LaBi2SbO6 [P2/c] by r2SCAN → volume per atom 18.2 Å^3/atom
GaP doped to 10^19.1 cm⁻³ with beryllium and grown at 900 °C with the anion chemical potential a fraction 0.35 of the way from the anion-poor to the anion-rich limit by HSE (33% exact exchange) defect energies in mass action → log₁₀(p/cm⁻³) 18.98